Simulation summary

## orthorhombic AlBiO4 (Cmcm, orthorhombic)
LAK results
calculated smallest direct gap: 0.871 eV

## monoclinic In4Ga2AlAsSb6 (Cm, monoclinic)
DFT-LDA results
remark: doubtful: it includes the strain energy of another functional's geometry
energy of formation: -0.10 eV per atom

## trigonal ZrTi2Pt3Si3 (P3m1, trigonal), (0001)-plane biaxial strain: -1%
GGA-PBEsol results
static permittivity: 22.1

## trigonal W2Al (P-3m1, trigonal)
SevenNet-0 (machine-learned potential) results
lowest optical phonon at the zone centre (negative if imaginary): 95.48 cm⁻¹

## cubic LaFeF6 (Fm-3m, cubic), (110)-plane biaxial strain: +1.6%
PET-OMat-S (machine-learned potential) results
lowest optical phonon at the zone centre (negative if imaginary): 27.83 cm⁻¹

## tetragonal La2Zr2O5Te2 (I4/mmm, tetragonal), external pressure of 6 GPa
HSE results
lattice constant a: 4.066 Å
lattice constant c: 25.41 Å
density: 6.288 g/cm³
mean distance to the nearest neighbour: 2.322 Å

## trigonal RbZnGaBr6 (P312, trigonal)
PET-OMAD-S (machine-learned potential) results
shear modulus (Hill average): 6.75 GPa
Young's modulus (Hill average): 17.84 GPa
elastic constant C11: 35.66 GPa
elastic constant C12: 16.48 GPa
elastic constant C13: 10.52 GPa
elastic constant C33: 16.86 GPa

## In7AlP8 (R3m)
PET-MAD-S 1.6+D3(BJ) (machine-learned potential) results
energy of formation: -0.39 eV per atom

## monoclinic HfZrS3Se (Pm, monoclinic)
rVV10 results
remark: doubtful
mean electron mass: 0.63 electron masses

## tetragonal BaGa4 (I4/mmm, tetragonal)
MS-B86bl results
energy of formation: -0.48 eV per atom

## B2 RhIn
HSE results
remark: without LO-TO splitting
top optical phonon: 175 cm⁻¹

## hexagonal La2Zn2GeSn (P-6m2, hexagonal)
r²SCAN results
density of states within about 0.2 eV of the Fermi level: 0.650 states/eV per atom
Drude plasma energy (mean over directions): 3.363 eV
Drude plasma energy (in the basal plane): 3.645 eV
Drude plasma energy (along c): 2.714 eV
resistivity times mean free path, ρλ (mean over directions): 18.50 10⁻¹⁶ Ω m²
resistivity times mean free path, ρλ (in the basal plane): 16.64 10⁻¹⁶ Ω m²